Computed values

[r2SCAN meta-GGA] TaMoN2 [P63/mmc, #194], ε_biax = -1.5% in the (10-10) plane: unit cell dimension c = 11.31 Å, ρ = 12.38 g/cm³, avg. NN distance rNN = 2.176 Å, min. Mo–1NN distance = 2.198 Å, maximum first-shell bond length around molybdenum = 2.207 Å, ε⊥ (normal to the (10-10) plane) = 0.915 %
[DFT (PBE)] FeCo6Ni5 [P3m1, #156]: E_f = -0.01 eV per atom
[DFT (PBE)] ordered Mg0.75Zn0.25O [Pm-3m, #221], +1.2% shear, axes [001] and [110]: theoretical band gap = 2.12 eV
[DFT (PBEsol)] PbSi3C3Sn [Pmm2, #25]: density of states within about 0.2 eV of the Fermi energy = 0.164 states/eV per atom
[rSCAN] Hg4GeS6 [Cc]: volume per atom = 24.4 Å3/atom
[SevenNet-0 (machine-learned potential)] Ge2SiN4 [Cc, #9]: volume per atom = 10.9 Å3/atom
[r2SCAN meta-GGA] anhydrite (CaSO4) [Cmcm]: effective mass of electrons = 0.52 m_0
[DFT (PBE)] Ti3Mo5CN7 [Cm, #8]: volume per atom = 10.0 Å3/atom
[GFN1-xTB (tight binding)] 4H-SiC [P63mc, #186], ε_biax = +1.6% in the (0001) plane: theoretical band gap = 2.43 eV [experiment: unstrained SiC (4H, P63mc): band gap 3.2 eV (indirect)]
[GFN1-xTB (tight binding)] ordered Ga0.5Al0.5As [P3m1, #156]: K0 = 61 GPa
[DFT (PBE)] Ni [Fm-3m, #225]: density of states within about 0.2 eV of the Fermi energy = 1.690 states/eV per atom, mean Fermi speed = 2.850 10⁵ m/s, spin polarization near the Fermi level = -79.81 %, arithmetic mean of the Voigt and Reuss shear moduli = 97.31 GPa, E_Hill = 251.1 GPa, c11 = 281.7 GPa [experiment: shear modulus 76 GPa (electroformed), Young's modulus 206 GPa (293 K), C11 246.5 GPa (fcc)]
[rev-vdW-DF2] Ge2As2Te5 [P-3m1, #164], ε_[11-20] = +1%, uniaxial: unit-cell edge length a = 4.155 Å, unit cell dimension c = 16.57 Å, ρ = 6.217 g/cm³, avg. NN distance rNN = 2.916 Å, min. Ge–1NN distance = 2.959 Å, maximum first-shell bond length around germanium = 2.989 Å [experiment: unstrained Ge2As2Te5 (trigonal, P-3m1): a = 4.084, c = 17.01 Å, density 6.3 g/cm³ (X-ray density)]